Calculated properties

Task: estimate the MS1 result for B1 Ba1 Ca1 F1 O3 in P6̄, #174 (remark: doubtful).
Answer: directional harmonic mean hole mass ⟨1/m_h*⟩⁻¹ 1.747 m_0

Task: estimate the WC result for I6 Li1 Tl2 Y1 in Fm3̄m, #225 (remark: doubtful).
Answer: directional harmonic mean hole mass ⟨1/m_h*⟩⁻¹ 0.846 m_0

Q: What does r²SCAN give for Al4 As2 P1 Sb1 in I4̄, #82?
A: The directional harmonic mean hole mass ⟨1/m_h*⟩⁻¹ is 0.283 m_0.

Task: estimate the LDA result for ordered GaP₀.₈Sb₀.₂ in Cm, #8 (remark: doubtful).
Answer: directional harmonic mean hole mass ⟨1/m_h*⟩⁻¹ 0.167 m_0

Task: estimate the PBEsol result for K1 Rb1 Se1 in F4̄3m, #216 (remark: doubtful).
Answer: directional harmonic mean hole mass ⟨1/m_h*⟩⁻¹ 2.517 m_0

Task: estimate the PBEsol+U result for Cd2 Ge1 N4 Si1 in I4̄, #82.
Answer: directional harmonic mean hole mass ⟨1/m_h*⟩⁻¹ 1.063 m_0

Q: What does mBJ give for Cl3 Cs2 I3 Te1 in Fmm2, #42?
A: The directional harmonic mean hole mass ⟨1/m_h*⟩⁻¹ is 1.457 m_0.

Q: What does r²SCAN give for HgZn2S3 in C2?
A: The directional harmonic mean hole mass ⟨1/m_h*⟩⁻¹ is 0.564 m_0.